barium indium oxide Ba$_{4}$In$_{2}$O (I4$_{1}$/amd, #141) by hybrid DFT (HSE06) (remark: doubtful: it includes the strain energy of another functional's geometry) => ΔH$_{f}$ -1.04 eV atom⁻¹
hafnium nickel germanide HfNiGe (P6$_{3}$mc, #186), (10$\bar{1}$0) surface, 3.5 Å slab by DFT (r2SCAN) => average distance from each atom to its closest neighbor 2.449 angstrom, height difference between the highest and lowest nuclei in the film 2.295 angstrom, shortest interatomic contact 2.357 angstrom
Rb2CdSn (Cmcm), neutral Sn vacancy, 32-atom cell, from the pure elements by DFT (r2SCAN) (remark: doubtful) => formation energy 1.94 eV
Ta$_{2}$CN (Cmc2$_{1}$, #36), neutral vacancy on the Ta sublattice, simulation box of 32 atoms by DFT (PBEsol) => DOS within ~0.4 eV of E$_{F}$ 0.456 states/eV per atom
Fe3PtN (R-3m) by DFT (r2SCAN) => DOS within ~0.4 eV of E$_{F}$ 0.685 states/eV per atom, electron spin polarization in an energy window around E$_{F}$ -74.64 %, highest spin moment of any atom 2.771 Bohr magnetons
Fe-Ir-Ga compound FeIr$_{3}$Ga$_{2}$ (P4/mmm, #123), (1 0 1) surface, 11.4 Å slab by hybrid DFT (HSE06) => DOS within ~0.2 eV of E$_{F}$ 0.250 states/eV per atom, electron spin polarization in an energy window around E$_{F}$ -8.20 %, highest spin moment of any atom 3.680 Bohr magnetons
ordered Hf$_{0.5}$Zr$_{3.5}$V$_{3}$Fe$_{3}$W$_{2}$ (R3m, #160) by MACE-MPA-0 (machine-learned potential) => transverse acoustic velocity v$_{T}$ in polycrystalline form 2.351 km/s, θ$_{D}$ from elastic constants 310.0 K
SnPb$_{2}$S$_{2}$Te (P$\bar{3}$m1, #164), (10$\bar{1}$0) surface, 7.4 Å slab by hybrid DFT (HSE06) => surface formation energy 0.16 J/m^2
scandium oxide Sc$_{2}$O (I4$_{1}$/amd, #141), (1 0 1) surface, 11.9 Å slab by DFT-LDA => DOS within ~0.2 eV of E$_{F}$ 1.010 states/eV per atom
Hf-Au compound HfAu$_{5}$ (Cmmm, #65), (0 1 0) surface, 18.1 Å slab by r2SCAN+SOC => work function Φ 4.98 eV
barium nickel palladium phosphide BaNiPdP$_{4}$ (I$\bar{4}$m2, #119) by DFT (PBEsol) => cell volume per atom 18.2 Å³ per atom
ordered Mg$_{0.2}$Zn$_{0.8}$S$_{0.8}$Te$_{0.2}$ (R3m, #160), (11$\bar{2}$0) surface, 5.9 Å slab by hybrid DFT (HSE06) => calculated minimum direct band gap 3.085 eV
La$_{5}$As$_{4}$S (I4/mmm, #139) by PET-OMat-S (machine-learned potential) (remark: without LO-TO splitting) => highest optical phonon frequency at Γ 209 cm^-1
La-Au-Ga-Al compound LaAuGaAl$_{2}$ (Imm2, #44), (1 0 0) surface, 6.5 Å slab by DFT (PBEsol) (remark: doubtful) => DOS within ~0.2 eV of E$_{F}$ 0.521 states/eV per atom
iridium ruthenium oxide IrRu$_{3}$O$_{8}$ (Immm, #71) by MACE-MPA-0 (machine-learned potential) => cell volume per atom 11.0 Å³ per atom
Au-In-Sn compound Au$_{3}$In$_{3}$Sn$_{2}$ (Pmm2, #25) by PET-MAD-S 1.6 (machine-learned potential) => cell volume per atom 22.9 Å³ per atom